Computed values

HISS run on NbMoSi in P-62m finished: calculated VBM–CBM gap = 0.0 eV
r²SCAN+D4+SOC run on InGaSeTe in P3m1, (0001) biaxial strain, ε = -1.5% finished: calculated VBM–CBM gap = 0.4 eV
optB88-vdW run on VRe2 in I4/mmm finished: calculated VBM–CBM gap = 0.0 eV
hybrid DFT (HSE06) run on HgMg2SSe2 in P3m1 finished: calculated VBM–CBM gap = 1.5 eV